{"formula": "gallium zinc oxide (amorphous, 1 Ga per 1 Zn)", "case": "Ga atom (bonded to 4 O at 1.80 to 1.87 Å) (the higher in coupling of 2 such), pristine, quenched model 7", "xc": "r2SCAN with semicore states", "remark": "such values missed their lab check; a learned potential made the glass", "quadrupole coupling C_Q of ⁷¹Ga [MHz]": -12.8}
{"formula": "pre-reaction complex of the gas-phase ligand exchange VOCl3 + AlH(CH3)2 → VH(O)Cl2 + Al(CH3)2Cl", "case": "spin singlet", "xc": "ωB97M-V//ωB97X-D3(BJ)", "remark": "not checked against measurements", "enthalpy at 298 K relative to the separated reactants [kJ/mol]": -74.7}
{"formula": "gaseous Sb(NEtMe)2(OH)", "case": "name: bis(ethylmethylamido)(hydroxo)antimony", "xc": "B2GP-PLYP-D3(BJ)//ωB97X-D3(BJ)", "remark": "not checked against measurements", "vertical ionization energy [eV]": 7.81, "adiabatic ionization energy [eV]": 7.14}
{"formula": "TS2 for Si–N bond cleavage in Si(NH2)(OH)2–N(SiH3)2 (silicon nitride cluster model) by H2F3⁻ in water", "case": "3 further explicit waters, etchant at 1 mol/L, associative path; at this point: Si-F forms and H transfer", "xc": "ωB97M-V/SMD//B3LYP-D4", "Si-N Wiberg bond order (bond to the leaving group)": 0.64, "intrinsic atomic orbital charge on the central Si [e]": 1.83, "intrinsic atomic orbital charge on the leaving N [e]": -1.34, "Si-F Wiberg bond order (forming bond)": 0.18}
{"formula": "near-interface Ge dangling bond backed by three Ge, GeO2 on Ge(001)", "case": "0.9 Å into the Ge from interface 1, total charge 0, reaction: Ge-Cl + H2O → Ge-OH + HCl", "xc": "r2SCAN+rVV10 + transition-state theory with a kT/h prefactor", "remark": "one path at one site in one model; not checked against measurements", "log10 of the zero-point-corrected forward rate per second (at 125 °C)": 2.2, "log10 of the zero-point-corrected forward rate per second (at 400 °C)": 6.8}
{"formula": "the gas-phase protolysis SiBr2(OCH3)2 + CH3OH → SiBr(OCH3)3 + HBr", "xc": "transition-state theory with Eckart tunneling on ωB97M-V//ωB97X-D3(BJ)", "remark": "this method missed its lab check on rates", "log10 of the rate constant in cm³ molecule⁻¹ s⁻¹ (100 °C, high-pressure limit)": -21.5, "log10 of the rate constant in cm³ molecule⁻¹ s⁻¹ (200 °C, high-pressure limit)": -20.1, "log10 of the rate constant in cm³ molecule⁻¹ s⁻¹ (300 °C, high-pressure limit)": -19.2, "log10 of the rate constant in cm³ molecule⁻¹ s⁻¹ (400 °C, high-pressure limit)": -18.5}
{"formula": "monoclinic hafnium(IV) oxide", "case": "fluorine on the oxygen site paired with tin on the hafnium site, charge 0, spin 1/2, on the O site with 3 Hf at a mean 2.08 Å, about C1 symmetry, nucleus: Hf with 7 O at 2.01 to 2.29 Å, 3.84 Å from the atom with the most spin", "xc": "DD-PBE0 on HSE06 geometries", "remark": "this charge is never the stable one", "net spin on the atom (in its Voronoi cell) [electrons]": 0.006}
{"formula": "gaseous MoCp(CO)2(NO)", "case": "name: dicarbonyl(cyclopentadienyl)(nitrosyl)molybdenum", "xc": "G0W0@ωB97X-D3(BJ)//ωB97X-D3(BJ)", "remark": "not checked against measurements", "binding energy of occupied level 1 (counted from the highest, with levels of like energy grouped) [eV]": 7.7, "binding energy of occupied level 2 (counted from the highest, with levels of like energy grouped) [eV]": 8.2, "binding energy of occupied level 3 (counted from the highest, with levels of like energy grouped) [eV]": 8.5, "binding energy of occupied level 4 (counted from the highest, with levels of like energy grouped) [eV]": 10.0, "binding energy of occupied level 5 (counted from the highest, with levels of like energy grouped) [eV]": 13.4, "binding energy of occupied level 6 (counted from the highest, with levels of like energy grouped) [eV]": 13.8}
{"formula": "yttrium aluminum garnet (Y3Al5O12)", "case": "cobalt on the yttrium site, under the most favourable growth conditions for the dopant, Δμ_Co = -1.77 eV and Δμ_Y = -8.43 eV relative to the elemental phases", "xc": "r2SCAN with HSE06 band edges", "remark": "an unsure finite-size correction; not checked against measurements", "formation energy with Fermi level at valence band top (charge -3) [eV]": 17.04}
{"formula": "a-SiO2 (4.1 OH/nm²)", "case": "reaction (O)2SiHCl* + H2O → (O)2SiH(OH)* + HCl (co-reactant's ligand exchange; following O-H* + SiHCl3 → O-SiHCl2* + HCl and then O-H* + O-SiHCl2* → (O)2SiHCl* + HCl; the grafted Si is bonded to two O of the surface), slab area 1.45 nm² per cell", "xc": "r2SCAN+rVV10", "remark": "not checked against measurements; one patch of a glass that a learned potential made", "adsorption energy before reaction (negative if bound) [eV]": -0.59, "reaction energy (from the separated reactants to the separated products) [eV]": -0.19, "reaction energy (from the separated reactants to the separated products, at the best site found) [eV]": -0.29, "reaction energy (from the separated reactants to the adsorbed products, before desorption) [eV]": -0.53, "desorption energy of the gaseous product [eV]": 0.35}
{"formula": "Si dangling bond (backed by two Si and one Ge) with added H near the interface of nitrided SiO2 on Si0.75Ge0.25(110) strained to Si", "case": "located in Si0.75Ge0.25, interface 2 at a distance of 1.0 Å", "xc": "r²SCAN", "remark": "one site in one model; a lower structure may be missing; the same calculation in HSE06 missed its lab check", "binding energy (positive if bound) relative to a free H atom (charge 0 before and after) [eV]": 3.43, "binding energy (positive if bound) relative to a free H atom (Fermi level at the VBM of Si0.75Ge0.25) [eV]": 3.43, "binding energy (positive if bound) relative to a free H atom (Fermi level at mid-gap of Si0.75Ge0.25) [eV]": 3.43, "binding energy (positive if bound) relative to a free H atom (Fermi level at the CBM of Si0.75Ge0.25) [eV]": 3.31}
{"formula": "amorphous In-Zn oxide (In:Zn = 1:2)", "case": "Zn atom (bonded to 4 O; to 5 O without the defect; 2.44 Å from the defect) at an O vacancy (charge 0; the missing O was bonded to 2 In and 2 Zn; nearest metals In at 1.7 Å, Zn at 2.1 Å, Zn at 2.4 Å, In at 2.6 Å and Zn at 3.2 Å)", "xc": "r²SCAN", "remark": "not checked against measurements; a learned potential made the glass; it may ionize in a larger cell; with the core hole its sign may differ", "initial-state Zn 1s binding-energy shift (relative to its element's mean in the defect-free film) [eV]": 0.40, "initial-state Zn 1s binding-energy shift (relative to the same atom without the defect) [eV]": 0.58}
{"formula": "tetragonal strontium titanium trioxide", "sg": "I4/mcm, No. 140", "case": "silver on the titanium site, net magnetization 1 μB (q = -2), 0 μB (q = -3)", "xc": "HSE", "remark": "depends on the cell's size; may include a distortion of the host itself", "mass-weighted displacement ΔQ between the charge states (-2/-3) [amu^½ Å]": 3.62, "largest displacement of an atom between the charge states (-2/-3) [Å]": 0.30}
{"formula": "H2O2 on the bare nickel (111) surface", "case": "molecularly adsorbed at 1.20 per nm²", "xc": "r2SCAN+rVV10", "remark": "at best metastable, as a reacted form is lower in r2SCAN+rVV10", "net Bader charge on the adsorbate [e]": -0.05, "work function change on adsorption [eV]": -0.04, "magnitude of the adsorbate's Hirshfeld spin moment [μB]": 0.02}
{"formula": "the intermediate in the aqueous cleavage of the Si-O bond of Si(OH)2F-OSiH3 (a cluster model of SiO2) by HF2⁻", "case": "no further explicit waters, etchant at 1 mol/L, associative path; at this point: adduct", "xc": "B3LYP-D4/C-PCM", "Si-O distance (bond to the leaving group) [Å]": 1.667}
{"formula": "Ag segregant at the Σ3 (112)[1-10] STGB in bcc W", "case": "area per solute atom of 0.74 nm²", "xc": "r²SCAN", "remark": "not checked against measurements", "free-surface segregation energy from a substitutional site in bulk W (negative if bound) (solute at its most stable site on either fracture surface) [eV]": -2.91}